Calculated properties

Crystal; System; Theory; Remark; C_Q(¹⁷O) [MHz]
amorphous InGaZnO4 of low density (5.53 g/cm³); O atom (bonded to 2 In, 1 Ga and 1 Zn at 1.87 to 2.41 Å), defect-free, quenched sample 4; HSE06 on r2SCAN geometries; "such values missed their lab check; a learned potential made the glass"; -2.39